{"formula": "ordered inverse spinel Zn₂SnO₄", "sg": "P4₁22", "case": "Ti replacing Sn", "xc": "r²SCAN", "Q_Bader(Ti), q = 0 [e]": 2.34}
{"formula": "InAl₃P₄", "sg": "P4̄3m", "case": "Ti replacing Al, an ordered alloy", "xc": "r²SCAN", "Q_Bader(Ti), q = +1 [e]": 1.66, "Q_Bader(Ti), q = 0 [e]": 1.53, "Q_Bader(Ti), q = -1 [e]": 1.33}
{"formula": "Si₂CN₄", "sg": "Aea2", "case": "Ti replacing C", "xc": "r²SCAN", "Q_Bader(Ti), q = -4 [e]": 1.94}